DFT results

formula, symmetry, system, method, result
GeScSbSe2Te2, I-4m2, -1.2% uniaxial strain along [001], DFT (r2SCAN), a-axis length 5.775 Å; unit cell dimension c 11.66 Å; density 5.573 g/cm^3; nearest-neighbor distance averaged over all atoms 2.812 Å; minimum first-shell coordination distance d_min of Se 2.737 Å; d_max from Se to its first coordination shell 2.893 Å
Bi2GeSnTe5, No. 8, -, DFT (PBEsol), a-axis length 13.66 Å; b 6.181 Å; unit cell dimension c 9.623 Å; density 7.094 g/cm^3; nearest-neighbor distance averaged over all atoms 2.945 Å; angle β between the conventional lattice vectors a and c 134.1 °
Mg2Cd4Se3Te3, P3m1, -0.8% uniaxial strain along [11-20], DFT (PBEsol), a-axis length 4.422 Å; unit cell dimension c 21.65 Å; density 5.094 g/cm^3; nearest-neighbor distance averaged over all atoms 2.656 Å; minimum first-shell coordination distance d_min of Te 2.744 Å; d_max from Te to its first coordination shell 2.807 Å
H4Mg3Se5, No. 164, at a pressure of 6 GPa, PBE+D3(BJ), a-axis length 3.912 Å; unit cell dimension c 14.10 Å; density 4.194 g/cm^3; nearest-neighbor distance averaged over all atoms 1.861 Å; minimum first-shell coordination distance d_min of Mg 2.593 Å; d_max from Mg to its first coordination shell 2.717 Å